First-principles data

At the r²SCAN level, Co at the Mn position (Co_Mn) in Ni₅Fe₂Mn in C2/m (1 out of 4) shows a cell length a of 7.840 Å, a b of 3.580 Å, a length of lattice vector c of 7.200 Å, a doped-site bond distance d_avg, averaged over the 12 nearest neighbours of 2.504 Å and a volume change per atom of -0.983 %.

At the r²SCAN level, Ag at the Mn position (Ag_Mn) in G-phase Al₁₂Mn (1 out of 4) shows a cell length a of 7.460 Å, a doped-site bond distance d_avg, averaged over the 12 nearest neighbours of 2.787 Å and a volume change per atom of 1.845 %.

According to r²SCAN, VTaGe in Imma has a cell length a of 4.948 Å, a b of 5.164 Å, a length of lattice vector c of 7.041 Å, a crystal density of 11.24 g/cm3, a mean distance to the closest neighbouring atom of 2.632 Å and a mean separation ⟨d⟩ between germanium and its 6 closest neighbors of 2.533 Å.

At the PBEsol level, Cd at the Pd position (Cd_Pd) (site 2 of 5) in GaPd₁₄Mn in P4/mmm (1 out of 28) shows a cell length a of 5.511 Å, a length of lattice vector c of 7.666 Å, a doped-site bond distance d_avg, averaged over the 12 nearest neighbours of 2.779 Å and a volume change per atom of 0.790 %.

At the r²SCAN level, V3CoNi2Si3 in P3m1 shows a cell length a of 3.722 Å, a length of lattice vector c of 10.04 Å, a crystal density of 5.700 g/cm3, a mean distance to the closest neighbouring atom of 2.315 Å and a minimum interatomic distance of 2.281 Å.

According to r²SCAN, CrBaSeO₆ in C2 has a cell length a of 5.061 Å, a b of 8.507 Å and a length of lattice vector c of 5.769 Å.

At the HSE06 level, P at the O position (P_O) (next to 2 Al) in Al₂Sr₃O₆ in I4/mmm (1 out of 24) shows a cell length a of 3.795 Å, a length of lattice vector c of 20.47 Å, a doped-site bond distance d_avg, averaged over the 2 nearest neighbours of 2.240 Å and a volume change per atom of 4.309 %.

At the r²SCAN level, NbW₂TiO₈ in Cmm2 shows a cell length a of 6.750 Å, a b of 6.874 Å, a length of lattice vector c of 5.759 Å, a crystal density of 7.910 g/cm3, a mean distance to the closest neighbouring atom of 1.953 Å and a minimum interatomic distance of 1.914 Å.